crystal  symmetry  system  experiment  theory  remark  result
Cd1 Mg3 Se6 Sn2  P4mm, No. 99  -  -  TASK  doubtful: the gap is so narrow that the bands may be crossed or inverted  calculated minimum direct band gap 0.883 eV
Co1 Si1 Zr1  Pnma, No. 62  +3% (100) biaxial strain, out-of-plane dimension fixed  -  r2SCAN meta-GGA  -  density of states within about 0.4 eV of the Fermi energy 0.697 states/eV per atom; energy difference ΔE with respect to the unstrained lattice 33.51 meV atom⁻¹; ⟨σ∥⟩ (tension positive) 11.34 GPa
Sc4LiZnGa2  P4/mmm  -  -  SevenNet-0 (machine-learned potential)  -  lowest optical-branch frequency at the BZ center (negative for an imaginary mode) 51.18 cm⁻¹
Ag3 Al1  Pm-3m, No. 221  -  -  r2SCAN meta-GGA  -  atomic volume 16.7 Å^3/atom
Cd1 Se1 Sn1 Te1  P21/m, No. 11  using the SnGeSeTe cell parameters  -  rev-vdW-DF2  -  density of states within about 0.2 eV of the Fermi energy 0.117 states/eV per atom
Pb3 Se1 Te2  I4/mmm, No. 139  -  -  DFT (PBEsol)  without LO-TO splitting  highest Γ-point phonon frequency 112 cm⁻¹
inverse perovskite Sr3GeO  Pnma, No. 62  uniaxial strain ε = -2.4% along [010]  -  rMS-RPBEl  -  calculated minimum direct band gap 0.469 eV
Mo1 Se6 V2  P-1, No. 2  -  -  rVV10  -  density of states within about 0.4 eV of the Fermi energy 0.540 states/eV per atom
Hf2 Ru1 Ti1  P4/mmm, No. 123  -1.5% (001) biaxial strain  -  OFR2  doubtful  energy difference ΔE with respect to the unstrained lattice 7.103 meV atom⁻¹
NbVReMoB4  Amm2  +1% biaxial strain in the (100) plane  -  PET-OMAD-S (machine-learned potential)  -  energy difference ΔE with respect to the unstrained lattice 2.958 meV atom⁻¹; ⟨σ∥⟩ (tension positive) 4.723 GPa
Ba1 Cu1 Ge2  R-3m, No. 166  -  -  DFT (PBEsol)  -  heat of formation -0.38 eV/atom
Cu2 Li1 Mg3  P4/mmm, No. 123  -  -  MN12-SX  -  density of states within about 0.2 eV of the Fermi energy 0.288 states/eV per atom
BaGaP2O8  C2/m  -  -  r2SCAN meta-GGA  -  heat of formation -2.51 eV/atom
rock-salt YN  Fm-3m, No. 225  -1.6% (110) biaxial strain  unstrained YN (Fm-3m): band gap = 1.5 eV  QSGW  -  calculated band-gap energy 1.23 eV
Al1 Nb2 Ru4 Ti1  R-3m, No. 166  -  -  DFT (PBEsol)  -  atomic volume 14.6 Å^3/atom
Al8 Cu3 Ni1 Ru4  Amm2, No. 38  +0.5% (010) biaxial strain  -  r2SCAN meta-GGA  -  longest Ru bond length in the first coordination shell 3.067 Å; relative change in the (010) interplanar spacing -0.410 %